Computed values

r2SCAN+U+rVV10 predicts that KTi2Cl6 (potassium titanium chloride) (C2/m) has a mean Bader charge on potassium atoms of 0.88 e, a mean Bader charge on titanium atoms of 1.76 e and a mean Bader charge on chlorine atoms of -0.73 e.